HSE run on wurtzite BeO, Ni interstitial finished: distance from the Ni atom to its nearest neighbour, O (charge +3) = 1.81 Å, distance from the Ni atom to its nearest neighbour, O (charge +2) = 1.85 Å, distance from the Ni atom to its nearest neighbour, O (charge +1) = 1.86 Å, distance from the Ni atom to its nearest neighbour, O (charge 0) = 1.76 Å, distance from the Ni atom to its nearest neighbour, O (charge -2) = 1.78 Å
r²SCAN run on tetragonal BaTiO₃ (space group P4mm, #99), Ni interstitial (remark: the perfect host is probably unstable at 0 K) finished: distance from the Ni atom to its nearest neighbour, O (charge +4) = 1.79 Å, distance from the Ni atom to its nearest neighbour, O (charge +3) = 1.77 Å, distance from the Ni atom to its nearest neighbour, O (charge +2) = 1.87 Å, distance from the Ni atom to its nearest neighbour, O (charge +1) = 1.98 Å
DD-RSH-CAM run on rhombohedral LiNbO₃ (space group R3c, #161), Ni substituting for Li finished: distance from the Ni atom to its nearest neighbour, O (charge +3) = 2.02 Å, displacement of the Ni atom from the lattice site (charge +3) = 0.07 Å, distance from the Ni atom to its nearest neighbour, O (charge +2) = 1.96 Å, displacement of the Ni atom from the lattice site (charge +2) = 0.15 Å, distance from the Ni atom to its nearest neighbour, O (charge +1) = 2.08 Å, displacement of the Ni atom from the lattice site (charge +1) = 0.15 Å
r²SCAN run on rutile TiO₂, Ni interstitial finished: distance from the Ni atom to its nearest neighbour, O (charge +2) = 1.89 Å
DD-RSH-CAM run on HfO2 (space group P42/nmc), interstitial Ni finished: distance from the Ni atom to its nearest neighbour, O (charge +4) = 1.78 Å, distance from the Ni atom to its nearest neighbour, O (charge +2) = 1.99 Å, distance from the Ni atom to its nearest neighbour, O (charge +1) = 2.02 Å, distance from the Ni atom to its nearest neighbour, O (charge -2) = 1.98 Å